Relaxed structures from a DFT study of Ti(N(CH3)2)2Cl2 adsorbed on Si-terminated C54-TiSi2(111) precovered with 8.8 Si per nm²

They can include metastable forms and reference structures, such as a clean host or a free molecule. Learned potentials proposed many of the starting structures, and made any amorphous part.

A slab (C4Cl2H12N2Si60Ti25), relaxed in rev-vdW-DF2 with the first 30 atoms held:
105
Lattice="11.8869 0 0 -3.2621 11.4608 0 0 0 27.5" pbc="T T F"
Si 0.07 2.651 6
Si 6.014 2.651 6
Si 2.945 6.471 6
Si 8.889 6.471 6
Si -0.123 10.292 6
Si 5.82 10.292 6
Si 3.042 1.896 6.934
Si 8.986 1.896 6.934
Si -0.026 5.716 6.934
Si 5.917 5.716 6.934
Si 2.849 9.536 6.934
Si 8.792 9.536 6.934
Ti 5.072 0.384 7.256
Ti 11.016 0.384 7.256
Ti 2.004 4.204 7.256
Ti 7.947 4.204 7.256
Ti -1.065 8.024 7.256
Ti 4.879 8.024 7.256
Ti -0.968 3.448 8.19
Ti 4.975 3.448 8.19
Ti 1.907 7.269 8.19
Ti 7.85 7.269 8.19
Ti -1.162 11.089 8.19
Ti 4.782 11.089 8.19
Si 1.062 1.936 8.512
Si 7.005 1.936 8.512
Si 3.937 5.757 8.512
Si 9.88 5.757 8.512
Si 0.868 9.577 8.512
Si 6.812 9.577 8.512
Si 4.014 1.185 9.428
Si 9.961 1.183 9.428
Si 0.947 5.004 9.428
Si 6.891 5.003 9.428
Si -2.121 8.825 9.428
Si 3.823 8.823 9.428
Si 2.914 3.443 9.701
Si 8.859 3.442 9.704
Si -0.155 7.262 9.701
Si 5.791 7.261 9.701
Si 2.721 11.08 9.701
Si 8.665 11.082 9.703
Si -0.042 2.654 10.687
Si 5.907 2.657 10.676
Si 2.835 6.476 10.683
Si 8.778 6.474 10.686
Si -0.235 10.295 10.685
Si 5.71 10.293 10.684
Ti 2.024 1.16 10.996
Ti 7.967 1.157 10.987
Ti -1.045 4.98 10.994
Ti 4.898 4.98 10.993
Ti 1.83 8.801 10.989
Ti 7.774 8.799 10.99
Ti 4.935 0.387 11.928
Ti 10.874 0.384 11.934
Ti 1.863 4.208 11.932
Ti 7.803 4.204 11.935
Ti -1.205 8.027 11.933
Ti 4.74 8.024 11.928
Si 3.926 2.746 12.155
Si 9.864 2.742 12.18
Si 0.855 6.568 12.168
Si 6.798 6.562 12.177
Si -2.215 10.381 12.176
Si 3.73 10.381 12.177
Si 0.956 1.894 13.2
Si 6.905 1.894 13.195
Si 3.827 5.721 13.204
Si 9.773 5.715 13.201
Si 0.765 9.536 13.203
Si 6.705 9.532 13.198
Si 2.872 0.421 13.572
Si 8.806 0.416 13.563
Si -0.202 4.247 13.569
Si 5.73 4.239 13.573
Si 2.681 8.078 13.569
Si 8.616 8.065 13.567
Si 4.798 1.943 14.31
Si 1.723 5.806 14.338
Si 7.678 5.785 14.349
Si -1.331 9.605 14.348
Si 10.745 1.963 14.352
Si 4.613 9.604 14.354
H 2.025 3.103 15.864
H 7.609 3.067 16.11
H 1.375 0.799 16.536
H 7.537 1.321 16.493
H 3.45 3.86 16.622
Cl 1.934 10.725 16.664
C 2.602 3.188 16.809
C 7.419 2.328 16.916
N 3.051 1.885 17.241
H 5.934 4.608 17.338
C 1.963 0.943 17.463
N 6.091 2.501 17.47
H 1.935 3.654 17.56
Ti 4.746 1.214 17.714
H 8.191 2.478 17.694
H -0.915 11.419 17.773
C 5.876 3.799 18.092
H 1.284 1.308 18.257
H 4.887 3.848 18.574
H 6.637 3.99 18.869
Cl 4.619 0.854 19.926

A slab (C4Cl2H12N2Si60Ti25), relaxed in rev-vdW-DF2 with the first 30 atoms held:
105
Lattice="11.8869 0 0 -3.2621 11.4608 0 0 0 27.5" pbc="T T F"
Si 0.07 2.651 6
Si 6.014 2.651 6
Si 2.945 6.471 6
Si 8.889 6.471 6
Si -0.123 10.292 6
Si 5.82 10.292 6
Si 3.042 1.896 6.934
Si 8.986 1.896 6.934
Si -0.026 5.716 6.934
Si 5.917 5.716 6.934
Si 2.849 9.536 6.934
Si 8.792 9.536 6.934
Ti 5.072 0.384 7.256
Ti 11.016 0.384 7.256
Ti 2.004 4.204 7.256
Ti 7.947 4.204 7.256
Ti -1.065 8.024 7.256
Ti 4.879 8.024 7.256
Ti -0.968 3.448 8.19
Ti 4.975 3.448 8.19
Ti 1.907 7.269 8.19
Ti 7.85 7.269 8.19
Ti -1.162 11.089 8.19
Ti 4.782 11.089 8.19
Si 1.062 1.936 8.512
Si 7.005 1.936 8.512
Si 3.937 5.757 8.512
Si 9.88 5.757 8.512
Si 0.868 9.577 8.512
Si 6.812 9.577 8.512
Si 4.017 1.183 9.428
Si 9.959 1.184 9.428
Si 0.948 5.003 9.428
Si 6.891 5.004 9.428
Si -2.123 8.826 9.428
Si 3.823 8.823 9.428
Si 2.916 3.441 9.702
Si 8.857 3.442 9.702
Si -0.154 7.26 9.701
Si 5.79 7.262 9.703
Si 2.722 11.082 9.704
Si 8.664 11.084 9.701
Si -0.04 2.655 10.683
Si 5.904 2.653 10.686
Si 2.835 6.473 10.684
Si 8.777 6.475 10.685
Si -0.23 10.297 10.676
Si 5.708 10.294 10.687
Ti 2.023 1.16 10.993
Ti 7.967 1.16 10.994
Ti -1.045 4.981 10.989
Ti 4.899 4.979 10.99
Ti 1.83 8.798 10.987
Ti 7.774 8.801 10.996
Ti 4.928 0.384 11.936
Ti 10.875 0.388 11.933
Ti 1.865 4.203 11.928
Ti 7.807 4.207 11.933
Ti -1.202 8.027 11.928
Ti 4.737 8.024 11.934
Si 3.923 2.741 12.177
Si 9.867 2.747 12.169
Si 0.855 6.56 12.177
Si 6.797 6.561 12.176
Si -2.211 10.386 12.155
Si 3.727 10.383 12.18
Si 0.953 1.901 13.204
Si 6.899 1.894 13.201
Si 3.83 5.712 13.198
Si 9.777 5.716 13.203
Si 0.767 9.535 13.195
Si 6.706 9.534 13.201
Si 2.855 0.418 13.573
Si 8.81 0.426 13.569
Si 5.741 4.245 13.567
Si -0.194 4.257 13.569
Si 2.669 8.057 13.563
Si 8.622 8.062 13.573
Si 4.803 1.964 14.349
Si 10.735 1.984 14.338
Si 7.681 5.784 14.348
Si -1.339 9.584 14.311
Si 1.738 5.783 14.354
Si 4.608 9.603 14.353
H 7.764 10.735 15.877
H 1.452 10.704 16.13
H 7.111 8.428 16.539
H 1.384 8.956 16.502
H 0.565 0.026 16.638
Cl -0.95 6.895 16.667
C 8.34 10.815 16.822
C 1.265 9.96 16.932
N 8.787 9.509 17.25
H 3.038 0.773 17.376
C 7.697 8.568 17.468
N -0.062 10.126 17.49
H 7.673 11.279 17.575
Ti -1.406 8.838 17.727
H 2.038 10.107 17.709
H 8.08 7.582 17.775
C -0.279 11.418 18.122
H 7.018 8.932 18.261
H 1.995 0 18.607
H 3.746 0.144 18.9
Cl -1.54 8.468 19.937

A slab (C4Cl2H12N2Si60Ti25), relaxed in rev-vdW-DF2 with the first 30 atoms held:
105
Lattice="11.8869 0 0 -3.2621 11.4608 0 0 0 27.5" pbc="T T F"
Si 0.07 2.651 6
Si 6.014 2.651 6
Si 2.945 6.471 6
Si 8.889 6.471 6
Si -0.123 10.292 6
Si 5.82 10.292 6
Si 3.042 1.896 6.934
Si 8.986 1.896 6.934
Si -0.026 5.716 6.934
Si 5.917 5.716 6.934
Si 2.849 9.536 6.934
Si 8.792 9.536 6.934
Ti 5.072 0.384 7.256
Ti 11.016 0.384 7.256
Ti 2.004 4.204 7.256
Ti 7.947 4.204 7.256
Ti -1.065 8.024 7.256
Ti 4.879 8.024 7.256
Ti -0.968 3.448 8.19
Ti 4.975 3.448 8.19
Ti 1.907 7.269 8.19
Ti 7.85 7.269 8.19
Ti -1.162 11.089 8.19
Ti 4.782 11.089 8.19
Si 1.062 1.936 8.512
Si 7.005 1.936 8.512
Si 3.937 5.757 8.512
Si 9.88 5.757 8.512
Si 0.868 9.577 8.512
Si 6.812 9.577 8.512
Si 4.017 1.184 9.427
Si 9.961 1.183 9.427
Si 0.948 5.003 9.428
Si 6.889 5.007 9.428
Si -2.12 8.823 9.428
Si 3.82 8.825 9.428
Si 2.915 3.442 9.703
Si 8.857 3.441 9.701
Si -0.153 7.262 9.705
Si 5.787 7.264 9.7
Si 2.719 11.083 9.701
Si 8.666 11.081 9.701
Si -0.039 2.654 10.682
Si 5.902 2.655 10.685
Si 2.832 6.474 10.685
Si 8.782 6.475 10.681
Si -0.232 10.294 10.684
Si 5.712 10.296 10.682
Ti 2.025 1.158 10.987
Ti 7.968 1.16 10.988
Ti -1.045 4.979 10.992
Ti 4.897 4.98 10.992
Ti 1.829 8.8 10.995
Ti 7.775 8.799 10.994
Ti 4.93 0.386 11.934
Ti 10.879 0.384 11.929
Ti 1.862 4.205 11.932
Ti 7.811 4.207 11.929
Ti -1.207 8.024 11.935
Ti 4.735 8.027 11.933
Si 3.921 2.743 12.179
Si 9.87 2.742 12.172
Si 0.853 6.562 12.184
Si 6.796 6.564 12.154
Si -2.209 10.383 12.174
Si 3.729 10.386 12.163
Si 0.97 1.899 13.197
Si 6.9 1.896 13.195
Si 3.826 5.714 13.198
Si 9.782 5.717 13.208
Si 0.757 9.53 13.206
Si 6.701 9.537 13.198
Si 2.863 0.418 13.567
Si 8.814 0.43 13.562
Si -0.202 4.243 13.576
Si 5.744 4.247 13.573
Si 2.668 8.062 13.572
Si 8.616 8.067 13.578
Si 10.764 1.944 14.332
Si 7.665 5.79 14.308
Si 4.595 9.623 14.331
Si 4.807 1.966 14.352
Si 1.736 5.783 14.361
Si -1.34 9.6 14.353
H 5.319 7.317 15.971
H 7.76 2.847 16.129
H 9.316 3.71 16.308
H 7.058 9.102 16.455
Cl -1.59 6.579 16.815
C 8.468 3.284 16.862
H 5.405 5.792 16.895
C 5.566 6.876 16.959
N 6.934 7.174 17.323
C 7.217 8.598 17.428
H 8.845 2.459 17.496
N 7.819 4.303 17.664
H 4.857 7.303 17.694
H 8.264 8.771 17.726
H 5.911 3.398 17.786
Ti 8.363 6.082 17.88
H 6.565 9.076 18.183
C 6.697 3.808 18.448
H 7.023 3.008 19.136
H 6.255 4.613 19.054
Cl 8.57 6.481 20.078

A slab (C4Cl2H12N2Si60Ti25), relaxed in rev-vdW-DF2 with the first 30 atoms held:
105
Lattice="11.8869 0 0 -3.2621 11.4608 0 0 0 27.5" pbc="T T F"
Si 0.07 2.651 6
Si 6.014 2.651 6
Si 2.945 6.471 6
Si 8.889 6.471 6
Si -0.123 10.292 6
Si 5.82 10.292 6
Si 3.042 1.896 6.934
Si 8.986 1.896 6.934
Si -0.026 5.716 6.934
Si 5.917 5.716 6.934
Si 2.849 9.536 6.934
Si 8.792 9.536 6.934
Ti 5.072 0.384 7.256
Ti 11.016 0.384 7.256
Ti 2.004 4.204 7.256
Ti 7.947 4.204 7.256
Ti -1.065 8.024 7.256
Ti 4.879 8.024 7.256
Ti -0.968 3.448 8.19
Ti 4.975 3.448 8.19
Ti 1.907 7.269 8.19
Ti 7.85 7.269 8.19
Ti -1.162 11.089 8.19
Ti 4.782 11.089 8.19
Si 1.062 1.936 8.512
Si 7.005 1.936 8.512
Si 3.937 5.757 8.512
Si 9.88 5.757 8.512
Si 0.868 9.577 8.512
Si 6.812 9.577 8.512
Si 4.017 1.183 9.427
Si 9.961 1.184 9.427
Si 0.946 5.006 9.428
Si 6.891 5.003 9.428
Si -2.123 8.825 9.428
Si 3.823 8.823 9.428
Si 2.914 3.441 9.701
Si 8.859 3.442 9.703
Si -0.156 7.264 9.7
Si 5.791 7.262 9.705
Si 2.723 11.081 9.701
Si 8.663 11.083 9.701
Si -0.041 2.655 10.685
Si 5.905 2.654 10.683
Si 2.838 6.475 10.682
Si 8.776 6.474 10.685
Si -0.232 10.295 10.682
Si 5.711 10.295 10.684
Ti 2.024 1.16 10.989
Ti 7.968 1.159 10.987
Ti -1.046 4.981 10.992
Ti 4.899 4.979 10.991
Ti 1.832 8.8 10.994
Ti 7.772 8.8 10.995
Ti 4.936 0.385 11.929
Ti 10.874 0.386 11.934
Ti 1.867 4.207 11.928
Ti 7.807 4.205 11.932
Ti -1.208 8.027 11.933
Ti 4.737 8.025 11.934
Si 3.926 2.743 12.173
Si 9.866 2.743 12.179
Si 0.853 6.563 12.158
Si 6.797 6.561 12.183
Si -2.215 10.385 12.163
Si 3.735 10.384 12.173
Si 0.957 1.898 13.197
Si 6.913 1.899 13.197
Si 3.838 5.716 13.207
Si 9.771 5.714 13.199
Si 0.759 9.535 13.199
Si 6.7 9.531 13.207
Si 2.869 0.429 13.563
Si 8.807 0.419 13.567
Si -0.199 4.247 13.573
Si 5.742 4.243 13.575
Si 2.674 8.067 13.577
Si 8.611 8.062 13.573
Si 4.819 1.945 14.332
Si 1.726 5.791 14.315
Si -1.347 9.621 14.331
Si 10.751 1.966 14.351
Si 7.679 5.783 14.359
Si 4.602 9.601 14.352
H -0.505 7.419 16.024
H 1.869 2.946 16.203
H 3.446 3.78 16.32
H 1.241 9.206 16.454
Cl 4.464 6.664 16.754
C 2.608 3.379 16.907
H -0.41 5.908 16.968
C -0.244 6.993 17.015
N 1.13 7.291 17.354
C 1.417 8.716 17.432
H 2.99 2.556 17.541
N 2.004 4.42 17.715
H 2.47 8.893 17.709
H -0.941 7.432 17.754
H 0.087 3.55 17.916
Ti 2.565 6.199 17.892
H 0.779 9.207 18.191
C 0.901 3.958 18.544
H 0.492 4.78 19.15
H 1.237 3.163 19.235
Cl 2.844 6.636 20.075

A slab (C4Cl2H12N2Si60Ti25), relaxed in rev-vdW-DF2 with the first 30 atoms held:
105
Lattice="11.8869 0 0 -3.2621 11.4608 0 0 0 27.5" pbc="T T F"
Si 0.07 2.651 6
Si 6.014 2.651 6
Si 2.945 6.471 6
Si 8.889 6.471 6
Si -0.123 10.292 6
Si 5.82 10.292 6
Si 3.042 1.896 6.934
Si 8.986 1.896 6.934
Si -0.026 5.716 6.934
Si 5.917 5.716 6.934
Si 2.849 9.536 6.934
Si 8.792 9.536 6.934
Ti 5.072 0.384 7.256
Ti 11.016 0.384 7.256
Ti 2.004 4.204 7.256
Ti 7.947 4.204 7.256
Ti -1.065 8.024 7.256
Ti 4.879 8.024 7.256
Ti -0.968 3.448 8.19
Ti 4.975 3.448 8.19
Ti 1.907 7.269 8.19
Ti 7.85 7.269 8.19
Ti -1.162 11.089 8.19
Ti 4.782 11.089 8.19
Si 1.062 1.936 8.512
Si 7.005 1.936 8.512
Si 3.937 5.757 8.512
Si 9.88 5.757 8.512
Si 0.868 9.577 8.512
Si 6.812 9.577 8.512
Si 4.015 1.183 9.429
Si 9.959 1.184 9.428
Si 0.949 5.003 9.427
Si 6.891 5.004 9.427
Si -2.122 8.825 9.428
Si 3.822 8.825 9.428
Si 2.915 3.441 9.702
Si 8.858 3.441 9.701
Si -0.153 7.26 9.701
Si 5.788 7.262 9.701
Si 2.721 11.082 9.704
Si 8.664 11.083 9.702
Si -0.039 2.655 10.682
Si 5.905 2.653 10.684
Si 2.834 6.473 10.686
Si 8.778 6.475 10.68
Si -0.233 10.295 10.682
Si 5.708 10.294 10.689
Ti 2.023 1.159 10.995
Ti 7.969 1.16 10.994
Ti -1.045 4.979 10.985
Ti 4.898 4.979 10.99
Ti 1.83 8.799 10.99
Ti 7.772 8.8 10.992
Ti 4.931 0.384 11.935
Ti 10.874 0.386 11.932
Ti 1.862 4.203 11.933
Ti 7.808 4.206 11.931
Ti -1.203 8.024 11.927
Ti 4.737 8.027 11.933
Si 3.923 2.742 12.17
Si 9.872 2.746 12.169
Si 0.853 6.56 12.177
Si 6.796 6.564 12.165
Si -2.218 10.381 12.166
Si 3.728 10.382 12.182
Si 0.951 1.891 13.209
Si 6.905 1.89 13.201
Si 3.835 5.716 13.201
Si 9.775 5.719 13.192
Si 0.762 9.533 13.2
Si 6.709 9.534 13.211
Si 2.858 0.42 13.563
Si 8.818 0.424 13.582
Si -0.209 4.242 13.562
Si 5.739 4.239 13.564
Si 2.671 8.063 13.568
Si 8.62 8.065 13.57
Si 4.808 1.965 14.338
Si 10.739 1.962 14.344
Si 1.739 5.776 14.348
Si 7.673 5.779 14.325
Si -1.345 9.604 14.331
Si 4.609 9.604 14.355
H -1.429 6.338 16.177
H 1.281 10.775 16.223
H -0.184 7.559 16.526
Cl 8.026 10.735 16.541
H 2.989 1.284 16.714
C -1.037 7.018 16.96
H 0.94 9.227 17.044
H 8.194 6.607 17.108
C 0.874 10.319 17.149
N -2.069 7.929 17.407
N -0.488 10.746 17.381
C 2.638 0.719 17.599
Ti -2.091 9.794 17.633
H 1.586 0.992 17.777
H -0.668 6.39 17.793
C 8.62 7.258 17.895
H 1.527 10.625 17.988
H 7.848 7.988 18.183
H 3.228 1.037 18.477
H 8.85 6.639 18.782
Cl -2.532 10.091 19.817

A slab (C4Cl2H12N2Si60Ti25), relaxed in rev-vdW-DF2 with the first 30 atoms held:
105
Lattice="11.8869 0 0 -3.2621 11.4608 0 0 0 27.5" pbc="T T F"
Si 0.07 2.651 6
Si 6.014 2.651 6
Si 2.945 6.471 6
Si 8.889 6.471 6
Si -0.123 10.292 6
Si 5.82 10.292 6
Si 3.042 1.896 6.934
Si 8.986 1.896 6.934
Si -0.026 5.716 6.934
Si 5.917 5.716 6.934
Si 2.849 9.536 6.934
Si 8.792 9.536 6.934
Ti 5.072 0.384 7.256
Ti 11.016 0.384 7.256
Ti 2.004 4.204 7.256
Ti 7.947 4.204 7.256
Ti -1.065 8.024 7.256
Ti 4.879 8.024 7.256
Ti -0.968 3.448 8.19
Ti 4.975 3.448 8.19
Ti 1.907 7.269 8.19
Ti 7.85 7.269 8.19
Ti -1.162 11.089 8.19
Ti 4.782 11.089 8.19
Si 1.062 1.936 8.512
Si 7.005 1.936 8.512
Si 3.937 5.757 8.512
Si 9.88 5.757 8.512
Si 0.868 9.577 8.512
Si 6.812 9.577 8.512
Si 4.017 1.187 9.437
Si 9.957 1.186 9.427
Si 0.946 5.007 9.424
Si 6.885 5.008 9.43
Si -2.118 8.825 9.424
Si 3.822 8.823 9.424
Si 8.856 3.441 9.71
Si 2.908 3.452 9.689
Si -0.154 7.261 9.695
Si 5.789 7.263 9.701
Si 2.727 11.079 9.706
Si 8.658 11.083 9.697
Si -0.049 2.651 10.682
Si 5.921 2.655 10.7
Si 2.844 6.471 10.684
Si 8.791 6.478 10.671
Si -0.235 10.29 10.675
Si 5.706 10.29 10.685
Ti 7.968 1.148 10.995
Ti 2.018 1.155 10.99
Ti -1.043 4.978 10.987
Ti 4.916 4.974 11.043
Ti 1.833 8.797 10.985
Ti 7.77 8.796 10.973
Ti 10.87 0.389 11.931
Ti 1.846 4.213 11.928
Ti 7.806 4.216 11.943
Ti -1.206 8.024 11.918
Ti 4.743 8.023 11.939
Ti 4.94 0.383 11.957
Si 3.878 2.762 12.095
Si 6.816 6.583 12.139
Si 9.859 2.746 12.193
Si 0.849 6.569 12.167
Si -2.226 10.37 12.154
Si 3.734 10.381 12.193
Si 0.956 1.914 13.181
Si 7.016 1.972 13.231
Si 3.812 5.719 13.196
Si 9.817 5.735 13.189
Si 0.766 9.52 13.181
Si 6.726 9.542 13.191
Si 2.824 0.387 13.484
Si 8.63 8.09 13.546
Si 8.816 0.402 13.572
Si -0.21 4.235 13.572
Si 2.677 8.064 13.554
Si 5.784 4.27 13.713
Si 4.803 1.933 14.173
Si 1.713 5.792 14.339
Si 7.717 5.824 14.276
Si -1.319 9.606 14.336
Si 10.762 1.955 14.368
Si 4.639 9.582 14.356
H 1.843 11.044 15.839
N 4.747 1.683 16.047
H 6.572 0.566 16.121
H 2.896 0.626 16.227
H 2.741 2.399 16.208
H 4.686 6.903 16.218
C 5.514 0.446 16.395
Cl 7.943 3.468 16.546
C 3.358 1.566 16.573
H 6.332 6.307 16.551
Ti 5.739 3.399 16.845
C 5.301 6.323 16.933
N 4.773 4.977 17.081
H 2.724 5.482 17.055
H 5.433 0.262 17.475
H 3.392 1.565 17.672
C 3.455 4.957 17.698
H 3.098 3.931 17.854
H 5.288 6.849 17.905
H 3.492 5.455 18.684
Cl 5.642 2.597 18.95
